Computed values

formula  symmetry  system  method  result
tetragonal Pb4C3Ge  P-4m2  -  PET-OMat-S (machine-learned potential)  lowest optical phonon frequency at Γ (imaginary shown as negative) 39.77 cm^-1
orthorhombic InGaAlP3  Imm2  +2% biaxial strain in the (001) plane  PBE  a-axis length 4.070 Å; lattice constant b 4.076 Å; cell parameter along the c axis 16.67 Å; crystal density 3.657 g cm⁻³; mean NN distance 2.440 Å; distance from aluminum to the closest atom in its first coordination shell 2.409 Å
orthorhombic Ti3Ru2Al3  Pmm2  -  PET-OMat-S (machine-learned potential)  lowest optical phonon frequency at Γ (imaginary shown as negative) 53.64 cm^-1
tetragonal TaNiSi2  I4/mmm  at 7.5 GPa  PBEsol  volume per atom 12.8 Å³ per atom